Simulation summary

Compound & Case & Method & Remark & Result \\
\hline
V_O with NH added, near the amorphous Al2O3/amorphous InGa3Zn2O8 interface & 0.3 Å into the amorphous InGa3Zn2O8 from interface 1 & TASK & one site in one model; one charge is only metastable; the glass itself may hold the carrier; the passivant doesn't stay bonded at the defect; the same calculation in HSE06 missed its lab check & transition level above valence band of amorphous InGa3Zn2O8 (+2/+1) -0.19 eV \\
an O vacancy with added H near the interface of amorphous HfO2 on amorphous InGa3Zn2O8 & 1.0 Å into the amorphous HfO2 from interface 1 & TASK & one site in one model; the passivant doesn't stay bonded at the defect; includes a wider rearrangement of the stack; the same calculation in HSE06 missed its lab check & transition level above valence band of amorphous InGa3Zn2O8 (+3/+1) 2.30 eV \\